Calculated properties

MACE-MPA-0 (machine-learned potential) predicts that triclinic Cs$_3$La$_3$Te$_2$S$_4$ (space group P1) has a polycrystalline transverse sound velocity of 1.622 km s⁻¹ and a Debye temperature from elastic constants of 161.6 K.
PET-OMat-S+D3(BJ) (machine-learned potential) predicts that monoclinic BaSr$_3$AsSe$_2$I (space group Pm) has a polycrystalline transverse sound velocity of 2.220 km s⁻¹ and a Debye temperature from elastic constants of 227.2 K.
LDA gives Al2 Ga1 In1 Sb4 (space group P-42m) a polycrystalline transverse sound velocity of 2.383 km s⁻¹ and a Debye temperature from elastic constants of 254.7 K.
PBEsol predicts that monoclinic Zn$_2$Ge$_2$P$_3$Sb (space group C2) has a polycrystalline transverse sound velocity of 3.037 km s⁻¹ and a Debye temperature from elastic constants of 360.9 K.
PBEsol predicts that Cu2B2STe3 (space group C2) has a polycrystalline transverse sound velocity of 2.764 km s⁻¹ and a Debye temperature from elastic constants of 343.2 K.
PBEsol predicts that orthorhombic Ga$_2$AlN$_2$As (space group Imm2) has a polycrystalline transverse sound velocity of 3.658 km s⁻¹ and a Debye temperature from elastic constants of 500.1 K.
Stillinger-Weber (force field) gives cubic Hg$_4$TeS$_3$ (space group P-43m) a polycrystalline transverse sound velocity of 1.623 km s⁻¹ and a Debye temperature from elastic constants of 180.9 K.
PBEsol predicts that orthorhombic La$_2$CuAuZn$_4$Sn$_2$ (space group Amm2) has a polycrystalline transverse sound velocity of 1.997 km s⁻¹ and a Debye temperature from elastic constants of 242.6 K.
PET-OMAD-S (machine-learned potential) predicts that triclinic CsTlCu$_2$BrCl$_3$ (space group P1) has a polycrystalline transverse sound velocity of 0.895 km s⁻¹ and a Debye temperature from elastic constants of 95.53 K.
SevenNet-0 (machine-learned potential) gives orthorhombic Ba$_4$Pd$_4$TeSe$_3$ (space group Imm2) a polycrystalline transverse sound velocity of 1.660 km s⁻¹ and a Debye temperature from elastic constants of 183.7 K.
PBEsol gives monoclinic Sr$_2$P$_2$O$_7$ (space group C2/m) a polycrystalline transverse sound velocity of 2.665 km s⁻¹ and a Debye temperature from elastic constants of 364.9 K.
PBEsol predicts that rhombohedral francium rhodium fluoride FrRhF$_6$ (space group R-3) has a polycrystalline transverse sound velocity of 0.965 km s⁻¹ and a Debye temperature from elastic constants of 121.1 K.